| Compound | Symmetry | System | Functional | Remark | Result |
|---|---|---|---|---|---|
| interstitial C at the asymmetric 35.4° grain boundary (1 -4 1)/(-11 -4 5) (Σ27) in bcc Mo | - | site ranked 7 of 67 from the most stable by a learned potential, 0.79 solute atoms per nm² | r2SCAN | - | minimum C–Mo separation 2.07 angstrom; C solute Bader net charge -1.53 e; Voronoi volume of the carbon solute atom 9.8 Å³ |
| amorphous In-Ga-Zn oxide (In:Ga:Zn = 1:1:4) | - | Zn atom (bonded to 4 O; 3.67 Å from the defect) at an O vacancy holding one H (charge -1; as H on metal; the missing O was bonded to 2 Ga and 1 Zn; nearest metals Ga at 1.8 Å, Zn at 1.9 Å, Ga at 2.7 Å, Ga at 3.1 Å and Ga at 3.4 Å) | LAK on r2SCAN geometries | such values missed their lab check; a learned potential made the glass; it may ionize in a larger cell; metals trap two of the electrons, and in HSE06 such forms are almost never as stable as charge +1 | electric quadrupole interaction constant C_Q(⁶⁷Zn) -18.2 MHz |
| an isolated pair of neutral O and Pd atoms | - | lowest electronic state found, spin-unrestricted | scalar-relativistic r2SCAN | - | net number of unpaired spins at a separation of 1.1 Å 2; net number of unpaired spins at a separation of 1.2 Å 2; net number of unpaired spins at a separation of 1.3 Å 2; net number of unpaired spins at a separation of 1.4 Å 2; net number of unpaired spins at a separation of 1.5 Å 2; net number of unpaired spins at a separation of 1.6 Å 2 |
| amorphous SiO2 surface model (OH coverage = 4.1 nm⁻²) | - | band of the bend of CH bonded to two C and Hf (the 5th highest in wavenumber of 6 such; 2 modes per cell) at the reacting site after the step O-H* + O-Hf(C5H5)(NMe2)2* → (O)2Hf(C5H5)(NMe2)* + HNMe2 (earlier: HfCp(NMe2)3 binds at O-H and loses NMe2 as HNMe2), supercell cross-section 1.5 nm² | r2SCAN+rVV10 | such values missed their lab check in r2SCAN+rVV10; one small patch, and a learned potential made the glass; the product may have lower forms | harmonic frequency ω of the band's lowest-frequency mode 912 cm-1; maximum harmonic wavenumber among the band's modes 941 cm-1 |
| amorphous indium gallium zinc oxide with an atomic ratio of In:Ga:Zn = 10:1:1 | - | O atom (bonded to 3 In; 3.21 Å from the defect) at interstitial H (charge -1; as a hydroxyl; nearest metals Ga at 2.4 Å, In at 2.8 Å, In at 3.0 Å, In at 3.1 Å and In at 3.1 Å) | r2SCAN | not checked against measurements; a learned potential made the glass; metals trap two of the electrons, and in HSE06 such forms are almost never as stable as charge +1; includes a lasting rearrangement of the glass; without the cell's charged background, about 0.2 eV higher per unit of positive charge; with the core hole its sign may differ | initial-state chemical shift of the O 1s binding energy from its mean in the defect-free film -0.26 eV; initial-state O 1s core-level shift (CLS) from the same atom's binding energy in the pristine structure -0.23 eV |
| amorphous indium gallium zinc oxide with an atomic ratio of In:Ga:Zn = 3:1:1 | - | In atom (neighbours O at 2.08, 2.14, 2.21, 2.23, 2.26 and 2.35 Å; nearest metal Zn at 3.11 Å; 5.01 Å from the defect) at an O vacancy holding one H (charge 0; as H on metal; the missing O was bonded to 4 In; nearest metals In at 2.1 Å, In at 2.1 Å, In at 2.6 Å, In at 2.6 Å and In at 2.9 Å) | HSE06 on r2SCAN geometries | a learned potential made the glass; it may ionize in a larger cell; this form is never the stable one in HSE06 | s-projected atomic spin population (PAW sphere) 0.005 electrons; p-orbital spin population in the atom's PAW sphere 0.002 electrons; d component of the site-projected spin magnetisation (PAW sphere) 0.000 electrons |
| ZrO2 | Pca21 | Ru on Zr's site | r2SCAN | the spin is unsure | unpaired electron number in the q = -2 state 0.0; unpaired electron number in the q = -4 state 0.0; local magnetic moment on the Ru atom in charge state +3, within its PAW sphere 0.70 μB; local magnetic moment on the Ru atom in charge state +2, within its PAW sphere 1.33 μB; local magnetic moment on the Ru atom in charge state +1, within its PAW sphere 2.09 μB; local magnetic moment on the Ru atom in charge state 0, within its PAW sphere 1.53 μB |
| gas-phase Pt(OH)⁺ production via e⁻ + Pt(OH)2 → Pt(OH)⁺ + OH + 2e⁻ | - | - | B2GP-PLYP-D3(BJ)//ωB97X-D3(BJ) | not checked against measurements; a ground state's spin is unsure | thermochemical threshold E_th(0 K) 12.72 eV |
| hydrogenated amorphous silicon carbonitride (SiCN:H) with 39% H (modelled as Si36N22C28H54) | - | reaction Si-H + H2S → Si-SH + H2 of one molecule with one Si-H bond, at one 1.5 Å bond picked for a low transition state, with the attacked Si bonded to 2 H, 1 N and 1 C, and the leaving H to 1 Si | r2SCAN+rVV10 | barely checked against measurements; the glass is a bond-switching model; probably about 0.2 eV too low, to judge by coupled cluster on molecules | relative TS energy ΔE_TS (w.r.t. the gas-phase reactant and guest-free glass) 1.33 eV; activation barrier ΔE‡ referenced to the molecule's most stable precursor state at the bond 1.77 eV |
| polar orthorhombic Pca21 phase of HfO2 in which aluminum replaces 12.5% of the cations, filling consecutive cation planes normal to c one at a time, and 3.12% of the oxygen atoms are removed for charge balance | - | σ = 0, Hf28Al4O62 simulation cell, monodomain, direction 1 = longest axis, direction 3 = +P defined from the fluorite structure | HSE06 | not checked against measurements; uncertain, as one strain is very soft | 33 component of the piezoelectric strain tensor d -3.2 pm/V; 31 component of the piezoelectric strain tensor d -13.6 pm/V; 32 component of the piezoelectric strain tensor d -0.4 pm/V; 15 component of the piezoelectric strain tensor d -31.8 pm/V; 24 component of the piezoelectric strain tensor d 12.5 pm/V |
| reaction 2 Al(CH3)2Cl(g) + 1/3 [CuI]3(g) → Cu(s) + Al(CH3)2I(g) + Al(CH3)Cl2(g) + CH3(g) | - | - | r2SCAN+rVV10//rev-vdW-DF2 | this method missed its lab check, putting depositions too far uphill | electronic contribution to the reaction energy 0.70 eV; Δ_rG at 200 °C, p_i = 1 bar for every gas 0.26 eV; Δ_rG at 300 °C, p_i = 1 bar for every gas 0.18 eV; Δ_rG at 400 °C, p_i = 1 bar for every gas 0.11 eV |
| Ce-doped antipolar orthorhombic Pbca ZrO2 with 6.25% of the cation sites occupied by Ce | - | film constrained in plane to the (001) net of the polar phase, biaxially strained by -2%, own lowest-energy orientation, alloy modeled by one Zr30Ce2O64 SQS | r2SCAN+rVV10 | - | effective coordination number of Ce 6.8; mean bond distance of Ce to its bonded neighbours 2.265 angstrom; effective coordination number of Zr 6.8; mean bond distance of Zr to its bonded neighbours 2.152 angstrom; effective coordination number of O 3.4; mean bond distance of O to its bonded neighbours 2.155 angstrom |
| amorphous Si3N4 with 4.3 NH2 and 4.3 NH per nm² | - | reaction N-H* + SiH3(nBu) → N-SiH2(nBu)* + H2 (SiH3(nBu) = butylsilane), 1.16 nm² cell | rev-vdW-DF2//r2SCAN+rVV10 | r2SCAN+rVV10 missed its lab check on barriers; its edge-sharing tetrahedra may be unusually reactive; one patch of a glass that a learned potential made; the slab has a lower form | E_a from the adsorbed state 1.52 eV; transition-state energy referenced to the reactants at infinite separation 0.93 eV |
| amorphous In-Ga-Zn oxide (In:Ga:Zn = 1:3:2) | - | O atom (bonded to 1 In, 1 Ga and 1 Zn at 1.87 to 2.05 Å), defect-free, quenched sample 7 | r2SCAN | such values missed their lab check; a learned potential made the glass | ¹⁷O quadrupolar coupling constant C_Q 3.55 MHz; electric-field-gradient (EFG) asymmetry η 0.49 |
| gas-phase dissociative ionization e⁻ + SnH3(NHtBu) → SnH2(NHtBu)⁺ + H + 2 e⁻ | - | - | ωB97M-V//ωB97X-D3(BJ) | not checked against measurements | thermochemical threshold E_th(0 K) 9.60 eV |
| elementary step CH2OH* + * → CH2* + OH* on Ru(10-11) | - | - | harmonic transition-state theory on optB88-vdW//rev-vdW-DF2 | the same calculation in rev-vdW-DF2 missed its lab check on barriers | log₁₀ of the forward rate constant k_f (s⁻¹) at 200 °C 9.0; log₁₀ of the forward rate constant k_f (s⁻¹) at 300 °C 9.7; log₁₀ of the forward rate constant k_f (s⁻¹) at 400 °C 10.2; log10 of the reverse reaction rate per site in s⁻¹ at unit coverages and 300 °C -1.3 |
| bare Co(0001) | - | reaction Hf(NMe2)4 → C8H23HfN4* + H* (by C-H scission; Hf(NMe2)4 = tetrakis(dimethylamido)hafnium) at a full inhibitor layer of ethanol (bound by EtOH → C2H5O* + ½ H2; 5.4 per nm²), 1.47 nm² cell, gas at 10 Pa | transition-state theory on rev-vdW-DF2//r2SCAN+rVV10 | not checked against measurements; an unconfirmed saddle; the inhibitors move aside, over an unknown barrier; with estimated vibrations | Arrhenius activation energy referenced to the adsorbed state at 250 °C 1.85 eV; log10 of the rate constant from the adsorbed state in s⁻¹ at 250 °C -8.0; base-10 logarithm of the reverse rate coefficient in s⁻¹ at 250 °C 10.7; log10 of the reaction probability at 250 °C -22.6 |
| ditungsten nitride | I4_1/amd | randomly distributed substitutional Si on W sites, concentration 9% on the tungsten sublattice, 6.2 per 100 sites overall | LDA on PBEsol geometries | many defects may have changed form on relaxing | DOS at E_F 0.45 states/(eV atom) |
| the gas-phase dissociation CrO2(OH)2 → CrO(OH)2 + O | - | - | r2SCAN-D4//ωB97X-D3(BJ) | not checked against measurements; the double hybrid and the other functionals disagree | energy required to break the bond at T = 0 K 5.14 eV |
| C adatom on Al-terminated Al3Ta(110) | - | - | optB88-vdW//rev-vdW-DF2 | the same calculation in rev-vdW-DF2 missed its lab check | ΔE_form (ref. CH4(g) and H2(g)) 2.51 eV |
| CH2CHCCH2(ads) → CH2CHCCH(ads) + H(ads) on the Rh(211) surface | - | - | rev-vdW-DF2 | this method missed its lab check | energy barrier for the surface reaction from the adsorbed initial state 0.35 eV |
| amorphous In-Ga-Zn oxide (In:Ga:Zn = 4:2:3) | - | O atom (bonded to 3 In and 1 Zn; 3.98 Å from the defect) at interstitial H (charge -1; as a hydroxyl; nearest metals Zn at 2.6 Å, In at 2.6 Å, In at 2.7 Å, Ga at 2.8 Å and Ga at 3.1 Å) | r2SCAN | such values missed their lab check; a learned potential made the glass; it may ionize in a larger cell; metals trap two of the electrons, and in HSE06 such forms are almost never as stable as charge +1 | ¹⁷O quadrupolar coupling constant C_Q -1.82 MHz; electric-field-gradient (EFG) asymmetry η 0.88 |
| Zn-site-doped ZnO (P63mc, [Al]/([Al]+[Zn]) = 6.25%, N_Al = 2.6×10²¹ cm⁻³) | - | neutral dopants on a regular lattice, r2SCAN cell of the dopant-free crystal, SOC off | LAK on r2SCAN geometries | the same calculation in HSE06 missed its lab check | theoretical shift in band-gap energy when the undoped host is given as many electrons, balanced by a uniform positive background charge -0.026 eV; increase in the optical gap ΔE_g,opt (undoped host, equal electron density in jellium) 1.948 eV; optical mass of the pristine host at the same free-electron density with compensating jellium 0.579 m_0; unscreened ω_p of the jellium-compensated pristine host at equal electron concentration 2.51 eV |
| interstitial H in amorphous InGaZnO4 (cooled at 3 K/ps) | - | mean over 3 sites with 1 In + 2 Zn around the site | HSE06 | a learned potential made the glass; probably too shallow; leaves out levels buried in the valence band | occupied Kohn–Sham level of H with respect to the conduction-band bottom at charge -1 -1.97 eV |